r²SCAN gives AlGaPSb [Pmc21] a ΔH_f of -0.38 eV per atom.